First-principles data

crystal & system & method & mean Be bond length inside a domain [Å] & mean Be bond length at the domain wall [Å] & Be mean bond length (moving domain wall, transition state) [Å] \\
\hline
the 180° domain wall on (21-30) in wurtzite BeO & an IDB* with a kink every 2½ cells, whose step moves those kinks, at -4% biaxial strain across the polar axis & r2SCAN+rVV10 & 1.606 & 1.598 & 1.594 \\